First-principles data

optB88-vdW//rev-vdW-DF2 run on AlCp adsorbed on Al-terminated Ni2Al3(10-11) (remark: the same calculation in rev-vdW-DF2 missed its lab check) finished: formation energy (against AlCp(g)) = -1.69 eV, formation energy (against Al(s), CH4(g) and H2(g)) = 4.90 eV
HISS run on interstitial H near the β-Ga2O3(-201)/a-SiO2 interface, 5.2 Å into the β-Ga2O3 from interface 2, bonded to 1 O at charge +1, bonded to 2 Ga at charge -1, Fermi level at the VBM of β-Ga2O3, against H2 molecules (remark: one site in one model; the H stays a proton, with its electrons on the stack's own atoms; not checked against measurements) finished: formation energy (charge 0) = 2.12 eV
rev-vdW-DF2 run on TaBr(ads) on TaSi2(10-12) with Si termination and a precoverage of 15.7 Si/nm², 1.53 nm² cell (remark: this method missed its lab check on clean surfaces; the layer has a lower arrangement that the search missed; the layer is metastable) finished: formation energy (against Ta(s), HBr(g) and H2(g)) = -2.43 eV
RPBE//rev-vdW-DF2 run on HCOO adsorbed on Ir(211) precovered with 1.6 (Cp) per nm², 1.82 nm² cell (remark: the same calculation in rev-vdW-DF2 missed its lab check on clean surfaces) finished: formation energy (against H2O(g), CH4(g) and H2(g)) = 1.24 eV
HSE06 run on amorphous In2O3 with an O vacancy, mean over 14 sites with 3 In around the O site, Fermi level at the conduction band minimum, against ½O2 (remark: a learned potential made the glass; not checked against measurements) finished: formation energy (charge +2) = 1.79 eV
HISS run on carbon interstitial near the interface of nitrided SiO2 on polar 4H-SiC surfaces, 0.6 Å into the amorphous SiO2 from interface 2, the C face, (000-1), of 4H-SiC against nitrided SiO2, bonded to 1 N + 1 O + 1 Si at charge +2, bonded to 1 N + 1 O + 2 Si at charge -2, Fermi level at the VBM of 4H-SiC, against graphite (remark: one site in one model; includes a wider rearrangement of the stack; not checked against measurements) finished: formation energy (charge 0) = 2.66 eV, formation energy (charge -1) = 5.90 eV, formation energy (charge -2) = 10.16 eV
HSE06 run on self-trapped holes (a peroxide at charge +2) in amorphous In-Ga oxide (In:Ga = 1:5), on atoms within a few Å of an O site at the top of the valence band, originally bonded to Ga at 1.77 Å, Ga at 1.78 Å, Fermi level at the conduction band minimum, against the perfect film (remark: a learned potential made the glass; not checked against measurements, and a related check on crystals missed; one site in one model) finished: formation energy (charge +2) = 4.04 eV
HSE06 run on hydrogen interstitial near the heterointerface of an amorphous La2O3 film on amorphous SiO2, 1.8 Å into the amorphous La2O3 from interface 2, bonded to 1 O at charge +1, bonded to 3 La at charge -1, Fermi level at the VBM of amorphous La2O3, against H2 molecules (remark: one site in one model; includes a wider rearrangement of the stack; not converged with the cell's size; not checked against measurements) finished: formation energy (charge +1) = -2.95 eV
rev-vdW-DF2 run on Rh(cod)Cp adsorbed on Rh(211) precovered with 11.2 H per nm², 1.78 nm² cell, cod: 1,5-cyclooctadiene (remark: this method missed its lab check on clean surfaces) finished: formation energy (against Rh(cod)Cp(g)) = -2.39 eV, change in adsorption energy from the clean surface (positive if weaker) = 0.77 eV
optB88-vdW//rev-vdW-DF2 run on AlH(CH3) adsorbed on Al/Rh-terminated RhAl(110) precovered with 7.9 CH3 per nm², 1.01 nm² cell (remark: the same calculation in rev-vdW-DF2 missed its lab check on clean surfaces; the surface itself rearranges; the layer rearranges into a higher form than its reference, and a lower one may exist) finished: formation energy (against Al(s) and CH4(g)) = -0.07 eV
DD-PBE0 run on F on O's site in amorphous In-Ga-Zn oxide (In:Ga:Zn = 3:1:1), at an O site originally bonded to In at 2.06 Å, In at 2.06 Å, In at 2.17 Å, Fermi level at the conduction band minimum, against ½F2 and ½O2 (remark: a learned potential made the glass; not checked against measurements; one site in one model; it settled at another place or with other bonds; includes a lasting rearrangement of the glass) finished: formation energy (charge +1) = -1.40 eV
HSE06 run on near-interfacial C_i defect in the Al2O3-on-4H-SiC(0001) structure, 0.7 Å into the amorphous Al2O3 from interface 1, the Si face, (0001), of 4H-SiC against Al2O3, bonded to 1 C + 3 Si at charge +2, bonded to 4 Si at charge -2, Fermi level at the VBM of 4H-SiC, against graphite (remark: one site in one model; includes a wider rearrangement of the stack; its depth differs with its charge; not checked against measurements) finished: formation energy (charge +2) = 0.87 eV, formation energy (charge +1) = 3.73 eV
rev-vdW-DF2 run on SiH2I adsorbed on Si-terminated PtSi(011) (b < a < c) precovered with 15.8 Si nm⁻², 1.58 nm² cell (remark: this method missed its lab check on clean surfaces; the surface itself rearranges; the layer rearranges into a lower form than its reference; the search may have missed a lower arrangement of the layer) finished: formation energy (against SiH4(g), HI(g) and H2(g)) = -1.69 eV, change in adsorption energy from the clean surface (positive if weaker) = 0.10 eV
r2SCAN+rVV10//rev-vdW-DF2 run on Ni(CH2CHCH2)Cp adsorbed on Ni/Si-terminated NiSi(111) precovered with 7.8 Ni per nm², 1.16 nm² cell (remark: the same calculation in rev-vdW-DF2 missed its lab check on clean surfaces) finished: formation energy (against Ni(CH2CHCH2)Cp(g)) = -4.28 eV
RPBE//rev-vdW-DF2 run on Ni(Me-amd) adsorbed on Si-terminated NiSi2(111) precovered with 15.6 Ni per nm², 1.15 nm² cell, Me-amd: N,N'-dimethylacetamidinate (remark: the same calculation in rev-vdW-DF2 missed its lab check on clean surfaces) finished: formation energy (against Ni(s), CH4(g), NH3(g) and H2(g)) = 5.21 eV, change in adsorption energy from the clean surface (positive if weaker) = 1.20 eV
optB88-vdW//rev-vdW-DF2 run on Mo(PF3)3 adsorbed on tetragonal MoSi2(110) with mixed Mo/Si termination (remark: the same calculation in rev-vdW-DF2 missed its lab check; a ligand is bound by another atom than usual) finished: formation energy (against Mo(s), HF(g), PH3(g) and H2(g)) = -7.99 eV